First-principles data

Al(CH₃)F₂* fragmentation step giving AlF₂* + CH₃* on an Mo(321) slab by harmonic transition-state theory on rev-vdW-DF2 (remark: this method missed its lab check on barriers) -> log10 of the forward rate constant in s⁻¹ (200 °C) 12.1, log10 of the forward rate constant in s⁻¹ (300 °C) 12.2, log10 of the forward rate constant in s⁻¹ (400 °C) 12.3, log10 of the backward rate constant in s⁻¹ (300 °C, per site at unit coverages) 6.9, log10 of the reaction probability per collision from the gas (300 °C) 0.0